DFT results

With r2SCAN, we obtain for Cs3LuF6 (Fm-3m, No. 225) a crystallographic density Dx of 4.79 g/cm3, an energy above the lowest-energy combination of other phases of 37 meV atom⁻¹ and an atomization energy per atom of 4.69 eV atom⁻¹. With HSE06, we obtain for ThTiO4 (P21/c) a calculated band-gap energy of 4.6 eV.